Computed values

Pt2Zn15Zr2 in R-3m was studied in DFT (r2SCAN), where its volume-specific absorption cross-section σ_abs/V of a small sphere in H₂O (400–700 nm) equals 15 μm²/μm³ and its volume-specific absorption cross-section σ_abs/V of a small sphere in H₂O (700–1350 nm) equals 4.9 μm²/μm³.